Simulation summary

Task: estimate the GGA-PBE result for PbAs2O6 in P-31m.
Answer: cell volume per atom 13 Å³ per atom

Task: estimate the r²SCAN result for L12 ZnPt3 (111) (t_film = 8.9 Å) (remark: doubtful: it includes the strain energy of another functional's geometry).
Answer: surface energy 1.5 J/m²

Q: What does DFT-LDA give for the neutral chromium self-interstitial (Cr_i) in rhombohedral Cr2S3 in R-3 (30-site supercell) (remark: doubtful: the moment doesn't fit the electron count, so bands are partly filled on this k-mesh)?
A: The net magnetic moment of the simulation cell (spin only) is 5.465 μB and the largest atomic spin magnetic moment is 2.035 μB.

Task: estimate the GGA-PBE result for monoclinic CdZnHg4Te6 in C2.
Answer: mixing enthalpy with respect to C2 Hg2ZnTe3 and C2 Hg2CdTe3 -0.238 meV per atom

Task: estimate the r²SCAN result for zinc-blende GaAs in F-43m.
Answer: frequency of the highest optical mode at Γ in the computed cell 270.1 cm^-1

Task: estimate the r²SCAN result for tetragonal ordered Hf0.8Ti0.2N in I4/mmm (remark: doubtful: it includes the strain energy of another functional's geometry).
Answer: formation energy from the elements -1.9 eV/atom

Q: What does r²SCAN give for hexagonal Co5Fe in P-6m2?
A: The magnetization M is 1.9 μ_B/atom.

Q: What does GGA-PBEsol give for tetragonal NiCoSi4 (110) in I4_1/amd (t_film = 7.5 Å)?
A: The calculated electronic band gap is 0.0 eV.

Q: What does r²SCAN give for SrPbTi2O6 in Fm-3m (remark: doubtful: the cell and its end members may not have kept one structure)?
A: The mixing enthalpy with respect to Pm-3m SrTiO3 and Pm-3m PbTiO3 is -0.505 meV per atom.

Task: estimate the r²SCAN result for hexagonal LiBC (11-20) in P6_3/mmc (t_film = 5.5 Å).
Answer: electron affinity χ 3.3 eV

Q: What does HSEsol give for tetragonal SiS2 (110) (t_film = 11.7 Å)?
A: The calculated electronic band gap is 3.4 eV.

Task: estimate the GGA-PBEsol result for oxygen-site nitrogen (NO) in cubic CeO2 (25% N doping).
Answer: net magnetic moment of the simulation cell (spin only) 1 μB and largest atomic spin magnetic moment 0.350 μB

Task: estimate the r2SCAN+D3(BJ)-ATM result for monoclinic Zn4CaSrP4 (010) in C2/m (t_film = 4.0 Å).
Answer: IP 4.4 eV

Task: estimate the PBE+D3(BJ) result for a freestanding sheet of monoclinic Ga2In2S3Te in Cm (1-layer slab).
Answer: IP 5.4 eV

Task: estimate the MACE-MPA-0 (machine-learned potential) result for SrSn2Pb in P4/mmm.
Answer: Debye temperature Θ_D from the average sound velocity 168.9 K

Task: estimate the GGA-PBEsol result for cubic Fe (111) in Fm-3m (t_film = 3.9 Å) (remark: doubtful).
Answer: density of states N(E) averaged over approximately E_F ± 0.2 eV 1.940 states/eV per atom